At the r²SCAN level, RhRu₂TcB₆ in P-6m2 shows a magnetic moment per atom of 0.00 μB/atom.